{"compound": "Y5PdIn4", "space_group": "P4/mmm", "system": "(101) surface, 6.9 Å film", "method": "HSEsol", "remark": "doubtful: it includes the strain energy of another functional's geometry", "surface energy [J/m²]": 1.23}